Computed values

Formula; Case; Method; Remark; Result
otherwise hydrogen-covered silicon (111) face; band of the Si-H stretch of SiH bonded to three Si (one mode per cell) at the reacting site after the step GeH4(g) → GeH3* + H* (at two neighbouring top atoms (bare Si and bare Si)), 1.2 nm² cell; rev-vdW-DF2; the product may have lower forms; mean internuclear distance r of the bonds taking part in the stretch 1.508 Å
low-cristobalite SiO2(101) (NH2 coverage: 4.9 nm⁻²); "band of the C-H stretch of CH2 bonded to C and N (mixed with the antisymmetric C-H stretch of CH3 bonded to C; the higher in wavenumber of 2 such; one mode per cell) at the reacting site after the step N-H* + Hf(NEtMe)4 → N-Hf(NEtMe)3* + HNEtMe, 1.6 nm² cell"; r2SCAN+rVV10; "one of several forms of this termination; the product may have lower forms"; "mean internuclear distance r of the bonds taking part in the stretch 1.093 Å; longitudinal Cartesian force constant between the bonded atoms 29.5 eV/Å²; proportion of the band due to the named motion 50 %"